formula & case & theory & remark & result \\
\hline
amorphous SiO2 with 4.1 OH per nm² & reaction [CHO2]* + Mo(CO)6 → [CHO2]Mo(CO)5* + CO at a full inhibitor layer of HCOOH (bound by HCOOH + OH* → CHO2* + H2O; 4.1 per nm²), less one molecule per cell,, 1.45 nm² cell, gas at 10 Pa & transition-state theory on optB88-vdW//r²SCAN+rVV10 & not checked against measurements; from a constrained structure, not a true saddle; one patch of a glass that a learned potential made; the slab has a lower form; with estimated vibrations & log10 of the net rate per site in s⁻¹, ignoring competing reactions (150 °C) -6.0; log10 of the net rate per site in s⁻¹, ignoring competing reactions (250 °C) -4.8; log10 of the net rate per site in s⁻¹, ignoring competing reactions (350 °C) -3.9 \\
β-phase Si3N4(0001) covered by 6.0 OH and 6.0 NH per nm² & reaction O-H* + HfCp(OMe)3 → O-Hf(OMe)3* + CpH (HfCp(OMe)3 = (cyclopentadienyl)trimethoxohafnium), 1.50 nm² supercell, gas pressure 10 Pa & transition-state theory on ωB97M-V//r²SCAN+rVV10 & r2SCAN+rVV10 missed its lab check on sticking probabilities; a higher saddle may lie on the way; the slab has a lower form; with estimated vibrations & log10 of the net rate per site in s⁻¹, ignoring competing reactions (150 °C) -3.8; log10 of the net rate per site in s⁻¹, ignoring competing reactions (250 °C) -4.0; log10 of the net rate per site in s⁻¹, ignoring competing reactions (350 °C) -4.2; log10 of the net rate per site in s⁻¹, ignoring competing reactions (450 °C) -4.2 \\
clean Ru(0001) & reaction Ru(dmpd)2 → C14H21Ru* + H* (by C-H scission; Ru(dmpd)2 = bis(2,4-dimethylpentadienyl)ruthenium) at a full inhibitor layer of bis(dimethylamino)dimethylsilane (bound by SiMe2(NMe2)2 → SiC6H17N2* + ½ H2; 1.9 per nm²), 1.57 nm² supercell, gas pressure 10 Pa & transition-state theory on rev-vdW-DF2//r²SCAN+rVV10 & not checked against measurements; a product has no bond to the surface, and might desorb; assumes that the H is carried off; the inhibitors move aside, over an unknown barrier; with estimated vibrations & log10 of the net rate per site in s⁻¹, ignoring competing reactions (150 °C) -18.1; log10 of the net rate per site in s⁻¹, ignoring competing reactions (250 °C) -15.2; log10 of the net rate per site in s⁻¹, ignoring competing reactions (350 °C) -13.2 \\
clean W(110) & reaction Hf(NEtMe)4 → Hf(NEtMe)3* + NEtMe* (Hf(NEtMe)4 = tetrakis(ethylmethylamido)hafnium) at a full inhibitor layer of butylphosphonic acid (bound by BuPO3H2 → PC4H10O3* + ½ H2; 5.4 per nm²), 1.48 nm² supercell, gas pressure 10 Pa & transition-state theory on rev-vdW-DF2//r²SCAN+rVV10 & not checked against measurements; a surface atom is drawn up, over an unknown barrier; from a constrained structure, not a true saddle; its electronic state is in doubt; the final products' energy is unknown; the inhibitors move aside, over an unknown barrier; the top may be a constrained point on the way into the layer; with estimated vibrations & log10 of the net rate per site in s⁻¹, ignoring competing reactions (150 °C) -111.7; log10 of the net rate per site in s⁻¹, ignoring competing reactions (250 °C) -91.8; log10 of the net rate per site in s⁻¹, ignoring competing reactions (350 °C) -78.2 \\